Simulation summary

1T-TaS2 (P-3m1, #164) by DFT (LDA) → DOS near E_F (about ±0.2 eV) 0.524 states/eV per atom, ⟨v_F⟩ 5.116 10⁵ m/s, G_Hill 50.50 GPa, modulus of elasticity (Hill average) 120.7 GPa, elastic stiffness constant C11 201.8 GPa, elastic stiffness constant C12 38.44 GPa